According to ωB97X-D3(BJ), the gas-phase oxidative-addition pathway from Mo(CO)5 + H2S to MoH(SH)(CO)5 (remark: the path may end in a higher isomer of the product) has a Hirshfeld partial charge on Mo in the reaction product of 0.24 e. According to ωB97X-D3(BJ), the gas-phase reaction MoO2(acac)2 + SiH3NHSiH3 → MoO(N(SiH3)2)(acac)2(OH) (second reactant: a molecular model of an imide bridge; surface modeled: silicon nitride; acac: acetylacetonate) has a Hirshfeld partial charge on Mo in the reaction product of 0.98 e. According to ωB97X-D3(BJ), the gas-phase insertion reaction of SiF2 with MoI4 giving Mo(SiF2I)I3 has a Hirshfeld partial charge on Mo in the reaction product of 0.30 e and a Hirshfeld partial charge on Si in the reaction product of 0.24 e.